{"formula": "orthorhombic ordered W₀.₇₅Mo₀.₂₅O₃", "sg": "Pmm2", "case": "+2.4% strain along [010], no Poisson relaxation", "xc": "PBE", "remark": "doubtful", "electron effective mass m* [m_0]": 0.24}
{"formula": "Cd5ZnSSe5", "sg": "Pm", "xc": "PBE", "electron effective mass m* [m_0]": 0.06}
{"formula": "double perovskite ScPb₂SbO₆", "xc": "PBE", "electron effective mass m* [m_0]": 0.31}
{"formula": "trigonal Ga₂AlN₃", "sg": "P3m1", "case": "pressure: 9 GPa", "xc": "GLLB-SC", "electron effective mass m* [m_0]": 0.27}
{"formula": "cubic SrHfS₃", "sg": "Pm3̄m", "xc": "PBEsol", "electron effective mass m* [m_0]": 0.21}
{"formula": "Sc2In2GaN5", "sg": "R3m", "case": "+0.75% biaxial strain in the (0001) plane", "xc": "TPSS", "remark": "doubtful", "electron effective mass m* [m_0]": 0.50}
{"formula": "orthorhombic ordered In₀.₈Ga₀.₂P", "sg": "Imm2", "case": "-3.6% strain along [001], no Poisson relaxation", "xc": "LAK", "electron effective mass m* [m_0]": 0.15}
{"formula": "rhombohedral ordered PbHf₀.₅Ti₀.₅O₃", "sg": "R3m", "xc": "LDA", "electron effective mass m* [m_0]": 1.14}
{"formula": "tetragonal KAgO", "sg": "I4/mmm", "xc": "r²SCAN", "electron effective mass m* [m_0]": 0.63}
{"formula": "Cd3ZnTe4", "sg": "Cm", "xc": "GLLB-SC", "electron effective mass m* [m_0]": 0.09}
{"formula": "trigonal MoSeS", "sg": "P3̄m1", "case": "-1.6% (0001) biaxial strain", "xc": "r2SCAN+D3(BJ)", "remark": "doubtful", "electron effective mass m* [m_0]": 0.64}
{"formula": "monoclinic In₂GeSiO₇", "sg": "Cm", "case": "-2.4% (010) biaxial strain", "xc": "PBE", "electron effective mass m* [m_0]": 0.30}
{"formula": "triclinic YInGeSiO₇", "sg": "P1", "case": "+1% (001) biaxial strain", "xc": "PBEsol", "electron effective mass m* [m_0]": 0.39}
{"formula": "HgZn4S3Se2", "sg": "Cm", "case": "+2% biaxial strain in the (0001) plane", "xc": "PBEsol", "remark": "doubtful: the gap is so narrow that the bands may be inverted", "electron effective mass m* [m_0]": 0.07}
{"formula": "Hf2ZrTiO8", "sg": "P-42m", "case": "+1.5% uniaxial strain along [100]", "xc": "PBEsol", "remark": "doubtful", "electron effective mass m* [m_0]": 2.13}
{"formula": "GaAl3N4", "sg": "P-43m", "xc": "r²SCAN", "electron effective mass m* [m_0]": 0.46}
{"formula": "cubic ordered Mg₀.₅Cd₀.₅In₂Se₄", "sg": "F4̄3m", "xc": "r²SCAN", "electron effective mass m* [m_0]": 0.09}
{"formula": "Ge₅SnO₆", "case": "2D sheet", "xc": "r²SCAN", "electron effective mass m* [m_0]": 0.88}
{"formula": "tetragonal CaPbTi₂O₆", "sg": "I4̄2m", "xc": "PBEsol", "remark": "doubtful", "electron effective mass m* [m_0]": 0.81}
{"formula": "trigonal Cs₄Au₆S₅", "sg": "P31m", "xc": "r²SCAN", "electron effective mass m* [m_0]": 0.67}
{"formula": "tetragonal HfZr₂SiO₈", "sg": "I4̄", "xc": "PBEsol", "remark": "doubtful", "electron effective mass m* [m_0]": 2.60}
{"formula": "alpha-Si₃N₄", "case": "+1.6% axial strain in the [112̄0] direction", "xc": "GFN1-xTB (tight binding)", "electron effective mass m* [m_0]": 0.83, "measured": "Si3N4 (amorphous): electron mass = 0.5 m_e (film, approximate value)"}
{"formula": "monoclinic Ga₂Te₃", "sg": "Cc", "xc": "GLLB-SC", "remark": "doubtful", "electron effective mass m* [m_0]": 0.31, "measured": "Ga2Te3 (α, cubic, F-43m): electron mass = 0.39 m_e"}
{"formula": "orthorhombic Cs₂Pt₃S₂Se₂", "sg": "Fmm2", "xc": "PBE", "remark": "doubtful", "electron effective mass m* [m_0]": 1.06}